DFT results

Within HSE06 ΔSCF on r2SCAN+rVV10 geometries, a surface Hf atom (bonded to 6 O, and to C of the adsorbate; 1.5 Å below the adsorbate-free surface's top heavy atom) beside intact adsorbed 1,3-dimethylimidazol-2-ylidene on OH-terminated m-HfO₂(1̄11) (terminal OH: 2.3 nm⁻², bridging OH: 2.3 nm⁻²) (coverage 0.76 per nm²) (remark: its lab check passed, but had no case like this; its calibration, in a metal, may not carry over; less sure for a transition metal in a compound) is found to have a core-level Hf 4f7/2 binding energy (from the vacuum level of the adsorbate-free surface, calibrated to one measured line) of 21.43 eV.